Cu-Hf-Al compound Cu2HfAl [P63/mmc, No. 194] by r2SCAN → real relative permittivity (n² − k²) at 633 nm 6.3, absorptive part ε2 of the complex permittivity for 633 nm light 21
CaPd2In [P63/mmc] by r2SCAN → imaginary part of the interband dielectric function at 0.5 eV 95, imaginary part of the interband dielectric function at 0.75 eV 29, imaginary part of the interband dielectric function at 1 eV 11, imaginary part of the interband dielectric function at 1.25 eV 5.9, imaginary part of the interband dielectric function at 1.5 eV 5.1, imaginary part of the interband dielectric function at 2 eV 7.4
CsCl-type IrZr by r2SCAN → heat of formation -0.8 eV/atom
Ca2Ga2SiO8H2 [I-42m, No. 121] by HSE06 → calculated minimum direct energy gap 5.54 eV, calculated band-gap energy (incl. SOC) 5.54 eV
Mo-Fe-Pt compound Mo2FePt [Pmmm, No. 47] by r2SCAN → nearest-neighbour spacing d(Mo–Mo) 2.52 Å, nearest-neighbour spacing d(Fe–Fe) 2.70 Å, nearest-neighbour spacing d(Pt–Pt) 2.70 Å
Sr6Ge2ON [Fm-3m, No. 225] by r2SCAN+rVV10 → unscreened plasma energy of the conduction electrons 2.31 eV, lowest-energy plasmon 5.69 eV, percentage of solar radiation absorbed by an opaque slab 72 %, T_vis of a 10 nm film 60 %, mean ε2 over 800–2500 nm (interband only, no Drude term) 3.4
Sr-Ca-Al compound Sr2CaAl [P4/mmm, No. 123] by r2SCAN → strontium electric field gradient (Vzz) -0.01 ×10²¹ V/m², calcium electric field gradient (Vzz) 0.41 ×10²¹ V/m², Ca-site field-gradient asymmetry parameter 0.00, Ca quadrupolar coupling magnitude 0.401 MHz, highest Ca NQR frequency 0.086 MHz, aluminum electric field gradient (Vzz) -0.78 ×10²¹ V/m²
Sc-Ni-Al compound ScNi2Al [P63/mmc, No. 194] by r2SCAN → ρλ product along the least favorable axis 14.6 ×10⁻¹⁶ Ω m²
indium chromium chloride (In3CrCl6) [R-3c, No. 167] by r2SCAN+U+rVV10 → ab-plane effective electron mass 3.8 m_e, effective mass of electrons along the crystallographic c axis 2.8 m_e
scandium zirconium nickel antimonide (ScZrNi2Sb2) [I-42d, No. 122] by r2SCAN → L* (CIELAB colour) 73, colour parameter a* -3, color parameter b* -1, chroma in the CIE L*a*b* colour space 3
lithium copper gallium germanide (Li4Cu2GaGe) [P-4m2, No. 115] by r2SCAN → mean net atomic charge of Li from Bader analysis 0.84 e, mean net atomic charge of Cu from Bader analysis -0.72 e, mean net atomic charge of Ga from Bader analysis -0.78 e, mean net atomic charge of Ge from Bader analysis -1.14 e
Al2Se2S [I41md, No. 109] by r2SCAN+rVV10 → bulk modulus B 31 GPa